Computed values

optPBE-vdW run on ruthenium zinc oxide (RuZnO₄) [P2/c], (001) facet, slab thickness = 7.5 Å finished: conduction band minimum below the vacuum level = 6.38 eV
r2SCAN+D3(BJ) run on Zr₅P₂Se₄ [C2/m], Sc at the Zr position (Sc_Zr) (site 1 of 3), sublattice concentration 1/15 finished: mean density of states in a window of roughly ±0.4 eV centred on E_F = 0.384 states/eV per atom